DFT results

The initial uptake of Si2H6 with no inhibitor on bare Si(100), with buckled dimers (p(2×2)) versus methylated amorphous SiO2 (a model of SiOCH), with 2.8 Si-CH3 and 1.4 OH per nm² (precursor partial pressure 10 Pa) was studied in transition-state theory on optB88-vdW//r²SCAN+rVV10 (no better than guessing on published processes) (remark: r2SCAN+rVV10 missed its lab check on sticking probabilities; first steps on ideal surfaces, not a film's selectivity; one patch of a glass that a learned potential made; the limits are for a further step that takes 1 s or no time; the slab may have a lower form; this approach missed its lab check on selectivity), where its log10 relative uptake rate (bare Si vs. SiOCH, 500 °C, lower limit) equals 7.0, its log10 relative uptake rate (bare Si vs. SiOCH, 600 °C, lower limit) equals 6.1, its upper limit at 500 °C of log10(uptake rate on bare Si / uptake rate on SiOCH) equals 8.9 and its upper limit at 600 °C of log10(uptake rate on bare Si / uptake rate on SiOCH) equals 7.8.